Within hybrid DFT (HSE06), Na5LiO3 (P-3m1, trigonal) is found to have a calculated energy gap of 3.70 eV. Within r²SCAN+U, CrTiO3 (P-1, triclinic) is found to have a maximum local magnetic moment of 2.44 μB, a μ_0M_s of 0.00 T and an energy of the lowest non-ferromagnetic order relative to the ferromagnetic state of -14 meV per magnetic atom. GdCo2Ni4Si4 (Amm2) was studied in DFT (r2SCAN), where its compression modulus equals 190 GPa. LiRhO2 (Fd-3m, cubic) was studied in G₀W₀@r²SCAN (with r²SCAN's spin-orbit coupling added), where its calculated minimum direct band gap (G0W0+SOC) equals 3.13 eV and its calculated offset of the smallest direct gap above the band gap in G0W0 with SOC equals 0.00 eV. KZnBi (P4/nmm, tetragonal) was studied in r²SCAN+rVV10, where its volume per atom equals 29.9 A^3/atom. Within DFT (PBEsol), Cu2Fe2TeSeS2 (C2, monoclinic) is found to have a ρ of 5.52 g/cm3 and a DOS at the Fermi level of 0.33 per eV per atom. Within r²SCAN+U, LiMn4CrO6 (C2, monoclinic) is found to have a ρ of 5.07 g/cm3 and an E_hull (compound itself excluded from the hull) of 39 meV per atom. V2Rh4ZnGa (P4/mmm, tetragonal) was studied in DFT (PBE), where its ρ equals 9.72 g/cm3, its E_hull (compound itself excluded from the hull) equals 50 meV per atom, its energy of cohesion equals 5.12 eV/atom and its DOS at the Fermi level equals 1.29 per eV per atom.